Computed values

According to r²SCAN+rVV10, a free-standing (110) film of 6 cation layers cut from rutile (P42/mnm) SnO2 (2×1 cell, bare, doped with 1 Ge for Sn per 43 Å² cell, dopants in the outermost cation layer) (remark: this method missed its lab check) has an E_seg(Ge) vs. slab center, negative means segregation is favored of -0.147 eV per Ge.